Calculated properties

| Formula | Space group | Method | Remark | ΔEf [eV atom⁻¹] |
|---|---|---|---|---|
| barium strontium sulfide Ba2SrS3 | P-3m1, trigonal | r2SCAN | - | -2.45 |
| SrAsO3 | C2/m, monoclinic | SevenNet-l3i5 (machine-learned potential) | - | -1.89 |
| MgLa2Zn4Si3 | P-4m2 | r²SCAN+SOC | doubtful: it includes the strain energy of another functional's geometry | -0.46 |
| Pb3SnSe4 | P4/mmm | MACE-MPA-0 (machine-learned potential) | - | -0.54 |